Crystal & Symmetry & Case & Theory & Remark & Result \\
\hline
decomposition of adsorbed Al(acac)(N(CH3)2)2 to adsorbed Al(N(CH3)2)2 and adsorbed acetylacetonate on the Al/Rh-terminated (110) surface of RhAl & - & acac: acetylacetonate & RPBE//rev-vdW-DF2 & this method puts whole depositions too far uphill & energy change of the surface reaction, each species adsorbed on its own 0.09 eV \\
As-for-Si substitution at the B20 CoSi(001)//O-terminated α-quartz SiO2(0001) coincidence interface & - & substituting for Si 1.2 Å from the interface plane, one solute atom per 1.54 nm², matched at 8:7 surface cells, rotated by 0°, SiO2 strained by 2.9% and 1.8% & r²SCAN & not checked against measurements; an idealized interface, with no sites tried inside the SiO2; the partner has distorted; the host has moments that may be an artifact; the interface was relaxed in a higher electronic state & energy change on moving the solute from a substitutional site in bulk CoSi to the segregation site -1.44 eV \\
amorphous In-Ga-Zn-O (In:Ga:Zn = 1:3:2) & - & O atom (bonded to 2 In and 1 Ga; 2.20 Å from the defect) at interstitial H (charge -1; as a hydroxyl; nearest metals Ga at 2.4 Å, Zn at 2.7 Å, Ga at 2.9 Å, In at 3.1 Å and In at 3.2 Å) & r²SCAN & such values missed their lab check; a learned potential made the glass; metals trap two of the electrons, and in HSE06 such forms are almost never as stable as charge +1; includes a lasting rearrangement of the glass & ¹⁷O quadrupole coupling constant (C_Q) 5.59 MHz; EFG tensor asymmetry 0.15 \\
gas-phase formation of HfHCl3 and SiCl(CH3)3 from HfCl4 and SiH(CH3)3 via ligand exchange & - & - & transition-state theory with Eckart tunneling on CCSD(T)//ωB97X-D3(BJ) & not checked against measurements; its basis overbinds saddles with such heavy atoms, so the barrier is probably too low & log₁₀ of the second-order rate constant (cm³ molecule⁻¹ s⁻¹) in the infinite-pressure limit at 100 °C -28.6; log₁₀ of the second-order rate constant (cm³ molecule⁻¹ s⁻¹) in the infinite-pressure limit at 200 °C -25.7; log₁₀ of the second-order rate constant (cm³ molecule⁻¹ s⁻¹) in the infinite-pressure limit at 300 °C -23.7; log₁₀ of the second-order rate constant (cm³ molecule⁻¹ s⁻¹) in the infinite-pressure limit at 400 °C -22.4 \\
titanium disilicide & Fddd & nitrogen atoms inserted at random interstitial positions, c = 2.9/100 per lattice site & PBEsol & - & smallest nearest-neighbour separation between nitrogen atoms 2.69 Å; shortest N–Ti distance 1.88 Å; shortest N–Si distance 1.72 Å; smallest nearest-neighbour separation between titanium atoms 3.04 Å; shortest Ti–Si distance 2.44 Å; smallest nearest-neighbour separation between silicon atoms 2.35 Å \\
monolayer GaSe-type AlS on a polar monolayer of CuInP2S6 & - & √3×√3 on 1×1 cells, rotated by 30°, the polar layer strained to fit, the polar layer's dipole towards GaSe-type AlS, which lies on its side with the Cu & r²SCAN+rVV10 & not checked against measurements & conduction band offset (GaSe-type AlS's edge minus the polar layer's) -0.059 eV; conduction band edge of GaSe-type AlS relative to the vacuum below the polar layer -4.619 eV \\
gaseous SnOBr2 & - & name: dibromooxotin & ωB97M-V//ωB97X-D3(BJ) & - & change in cation energy upon geometry optimization from the neutral structure -0.45 eV; change in anion energy upon geometry optimization from the neutral structure -1.29 eV \\
O-vacancy defect near the Hf0.5Zr0.5O2(100) (orthorhombic)/SiO2 (amorphous) interface & - & distance to interface 1 = 5.7 Å, in a-SiO2, Si coordination number 2 & HSE06 & one site in one model; a metastable level; includes a wider rearrangement of the stack; not converged with the cell's size; this method missed its lab check; includes rebonding & vertical level above valence band of orthorhombic Hf0.5Zr0.5O2 (charge 0 to +1) 0.24 eV; energy gained by relaxing the defect in charge state +1 from the geometry of charge state 0 2.75 eV; total mass-weighted displacement, +1/0 21.5 amu^½ Å \\